Simulation summary

| compound | case | method | remark | result |
|---|---|---|---|---|
| a shorted capacitor of polar (Pca21) ZrO2 (001) between NiAl(110) electrodes | 8 cation planes thick, CsCl-type NiAl strained to fit the film, abrupt single-domain model, polarization counted from cubic fluorite | RPBE on r2SCAN+rVV10 geometries | not checked against measurements; the electrode is strained by up to 7.8%; an electrode reconstructed | out-of-plane E-field in the film (negative if depolarizing) -1.1 MV/cm |
| a shorted capacitor of polar (Pca21) Hf0.5Zr0.5O2 (111) between Ir(111) electrodes | 6 cation planes thick, ordered alloy, fcc Ir strained to fit the film, abrupt single-domain model, polarization counted from cubic fluorite, with 1/2 O added for each outermost cation at its top interface, polarized away from the top interface | LDA on r2SCAN+rVV10 geometries | not checked against measurements | out-of-plane E-field in the film (negative if depolarizing) -3.6 MV/cm |
| wurtzite Al₀.₈₆B₀.₁₄N(0001) film sandwiched between N-terminated VN(111) electrodes under short-circuit conditions | 8 cation planes thick, ordered alloy with zigzag chains of the rarer cation, rock-salt VN strained to fit the film, single domain | LDA on r2SCAN+rVV10 geometries | not checked against measurements; an electrode reconstructed; an interface reacted; sensitive to spin | out-of-plane E-field in the film (negative if depolarizing) -1.1 MV/cm |
| shorted capacitor of wurtzite Al0.67Sc0.33N (0001) on Mo(110) and under Ti-ended TiN(111) | 8 cation planes thick, ordered alloy with zigzag chains of the rarer cation, bcc Mo and rock-salt TiN strained to fit the film, abrupt single-domain model, polarized toward the top interface | PBEsol on r2SCAN+rVV10 geometries | not checked against measurements; the top electrode is strained by up to 5.6% | out-of-plane E-field in the film (negative if depolarizing) 3.6 MV/cm |
| TaN/o-Hf₀.₅Zr₀.₅O₂/TaN stack in short circuit ((001)-oriented Pca2_1 film, Ta-terminated (111) electrodes) | 8 cation planes thick, ordered alloy, rock-salt TaN strained to fit the film, abrupt single-domain model, polarization counted from cubic fluorite, with 1/2 O removed and 1/2 F added for each outermost cation at its top interface, polarized away from the top interface | LDA on r2SCAN+rVV10 geometries | not checked against measurements | out-of-plane E-field in the film (negative if depolarizing) 2.9 MV/cm |
| a shorted capacitor of tetragonal (P42/nmc) HfO2 (100) between Ru(0001) electrodes | 8 cation planes thick, clamped to the polar phase's lattice, pseudocubic indices, fourfold axis in the plane along the polar phase's long axis, hcp Ru strained to fit the film, abrupt single-domain model | TASK on r2SCAN+rVV10 geometries | not checked against measurements; the electrode is strained by up to 6.4%; the film's middle turned polar | magnitude of the out-of-plane electric field in the film 2.6 MV/cm |